Crystal  Space group  Case  Theory  Result  observed
YVCo3B  P6/mmm, no. 191  -  DFT (PBE)  unit-cell parameter a 5.111 Å; cell length c 6.693 Å  -
Ge8S2Se5Te  Pm, no. 6  -2% [100] uniaxial strain  rev-vdW-DF2  unit-cell parameter a 8.582 Å; unit cell dimension b 3.924 Å; cell length c 11.13 Å; crystal density 5.174 g/cc; average distance from each atom to its closest neighbor 2.550 Å; shortest Te–X distance (X in the first shell) 2.765 Å  -
InGaAl2Se6  P-3m1, no. 164  -  PBE+D3(BJ)  unit-cell parameter a 3.852 Å; cell length c 18.33 Å; crystal density 5.022 g/cc; average distance from each atom to its closest neighbor 2.526 Å; shortest Al–X distance (X in the first shell) 2.380 Å; maximum first-shell Al–neighbour separation r_max 2.439 Å  -
Ge2SbAsTe5  P3m1  -  rev-vdW-DF2  unit-cell parameter a 4.213 Å; cell length c 16.89 Å; crystal density 6.269 g/cc; average distance from each atom to its closest neighbor 2.957 Å; shortest Sb–X distance (X in the first shell) 3.005 Å; maximum first-shell Sb–neighbour separation r_max 3.178 Å  -
SrMnSbF  P4/nmm  +1.5% uniaxial strain along [001]  DFT (PBEsol)  unit-cell parameter a 4.189 Å; cell length c 9.508 Å; crystal density 5.641 g/cc; average distance from each atom to its closest neighbor 2.574 Å; shortest Mn–X distance (X in the first shell) 2.657 Å; maximum first-shell Mn–neighbour separation r_max 2.962 Å  -
Pb5Sn5S6Te4  Cm  -2.4% biaxial strain in the (100) plane  DFT (PBEsol)  unit-cell parameter a 30.87 Å; unit cell dimension b 4.170 Å; cell length c 8.428 Å; crystal density 7.204 g/cc; average distance from each atom to its closest neighbor 2.857 Å; shortest Te–X distance (X in the first shell) 2.982 Å  -
V4AlC3 MAX phase  -  +3% biaxial strain parallel to (0001)  DFT (PBE)  unit-cell parameter a 3.013 Å; cell length c 22.40 Å; crystal density 5.029 g/cc; average distance from each atom to its closest neighbor 2.152 Å; shortest C–X distance (X in the first shell) 2.025 Å; maximum first-shell C–neighbour separation r_max 2.125 Å  unstrained V4AlC3 (P63/mmc): a = 2.93, c = 22.74 Å, density 5.16 g/cm³ (theoretical density from lattice parameters)
WMoS2Se2  P-6m2, no. 187  at 2 GPa  PBE+D3(BJ)  unit-cell parameter a 3.195 Å; cell length c 12.15 Å; crystal density 7.761 g/cc; average distance from each atom to its closest neighbor 2.462 Å; shortest Se–X distance (X in the first shell) 2.518 Å; maximum first-shell Se–neighbour separation r_max 2.518 Å  -
PbCd2ZnSe4  P3m1, no. 156  -  DFT (PBE)  unit-cell parameter a 4.305 Å; cell length c 15.15 Å; crystal density 5.553 g/cc; average distance from each atom to its closest neighbor 2.644 Å; shortest Zn–X distance (X in the first shell) 2.530 Å; maximum first-shell Zn–neighbour separation r_max 2.569 Å  -
InMnF3  R3m  -  DFT (PBEsol)  unit-cell parameter a 6.018 Å; cell length c 7.280 Å; crystal density 4.947 g/cc; average distance from each atom to its closest neighbor 2.197 Å  -
TaNbC  P3m1, no. 156  ordered, space group P3m1, 33% unlike pairs  r2SCAN meta-GGA  unit-cell parameter a 3.123 Å; cell length c 14.89 Å; crystal density 11.32 g/cc; average distance from each atom to its closest neighbor 2.192 Å  -
ordered Hf0.5Zr0.5O2  Pmmn, no. 59  -  DFT (PBE)  unit-cell parameter a 3.605 Å; unit cell dimension b 3.606 Å; cell length c 10.51 Å; crystal density 8.113 g/cc; average distance from each atom to its closest neighbor 2.071 Å; shortest Zr–X distance (X in the first shell) 2.076 Å  -
ordered Zr0.75Ti0.25O2  Pmm2, no. 25  -  r2SCAN meta-GGA  unit-cell parameter a 3.549 Å; unit cell dimension b 7.101 Å; cell length c 5.243 Å; crystal density 5.650 g/cc; average distance from each atom to its closest neighbor 1.995 Å  -
CsLaV2O7  P4/mmm, no. 123  -  PBE+U  unit-cell parameter a 3.772 Å; cell length c 11.07 Å  -
RuNiGeSi  Pmn21, no. 31  -3% [100] uniaxial strain  r2SCAN meta-GGA  unit-cell parameter a 3.003 Å; unit cell dimension b 5.555 Å; cell length c 6.337 Å; crystal density 8.184 g/cc; average distance from each atom to its closest neighbor 2.361 Å; shortest Ge–X distance (X in the first shell) 2.393 Å  -
Bi2Te2S  R-3m, no. 166  +3.6% biaxial strain parallel to (0001)  PBE+D3(BJ)  unit-cell parameter a 4.400 Å; cell length c 28.15 Å; crystal density 7.444 g/cc; average distance from each atom to its closest neighbor 3.042 Å; shortest Te–X distance (X in the first shell) 3.068 Å; maximum first-shell Te–neighbour separation r_max 3.068 Å  unstrained Bi2Te2S (tetradymite, R-3m): a = 4.238, c = 29.589 Å, density 7.3 g/cm³ (natural mineral)
TiSiC2  P63mc, no. 186  -0.8% biaxial strain parallel to (11-20)  DFT (PBE)  unit-cell parameter a 3.178 Å; cell length c 10.64 Å; crystal density 3.546 g/cc; average distance from each atom to its closest neighbor 1.929 Å; shortest Si–X distance (X in the first shell) 1.901 Å; maximum first-shell Si–neighbour separation r_max 1.930 Å  -
FeMoSi2  P21, no. 4  -1% biaxial strain parallel to (001)  DFT (PBEsol)  unit-cell parameter a 4.606 Å; unit cell dimension b 4.576 Å; cell length c 4.733 Å; crystal density 6.924 g/cc; average distance from each atom to its closest neighbor 2.325 Å; shortest Mo–X distance (X in the first shell) 2.434 Å  -
AgZn  P4/mmm, no. 123  -  DFT (PBEsol)  unit-cell parameter a 3.073 Å; cell length c 3.201 Å; crystal density 9.516 g/cc; average distance from each atom to its closest neighbor 2.699 Å; shortest Ag–X distance (X in the first shell) 2.699 Å; maximum first-shell Ag–neighbour separation r_max 2.699 Å  -
IrNiSi2  Pmm2, no. 25  +2% biaxial strain parallel to (001)  DFT (PBEsol)  unit-cell parameter a 2.964 Å; unit cell dimension b 3.540 Å; cell length c 4.864 Å; crystal density 9.993 g/cc; average distance from each atom to its closest neighbor 2.359 Å; shortest Ni–X distance (X in the first shell) 2.297 Å  -
GeSe  -  freestanding sheet  DFT (PBEsol)  unit-cell parameter a 3.940 Å; unit cell dimension b 4.052 Å; average distance from each atom to its closest neighbor 2.506 Å; out-of-plane distance between the outermost atoms 2.652 Å; shortest Se–X distance (X in the first shell) 2.506 Å; maximum first-shell Se–neighbour separation r_max 2.670 Å  -
MnFe2Ni3  Pmma, no. 51  -  DFT (PBE)  unit-cell parameter a 5.057 Å; unit cell dimension b 2.523 Å; cell length c 10.72 Å; crystal density 8.322 g/cc; average distance from each atom to its closest neighbor 2.518 Å; shortest Mn–X distance (X in the first shell) 2.523 Å  -
FeCrGaO4  Imma, no. 74  -  PBE+U  unit-cell parameter a 6.066 Å; unit cell dimension b 6.111 Å; cell length c 8.385 Å  -
Sb2SeTe2  -  freestanding sheet  DFT (PBE)  unit-cell parameter a 4.231 Å; average distance from each atom to its closest neighbor 3.008 Å; out-of-plane distance between the outermost atoms 7.098 Å; shortest Te–X distance (X in the first shell) 3.001 Å; maximum first-shell Te–neighbour separation r_max 3.001 Å  -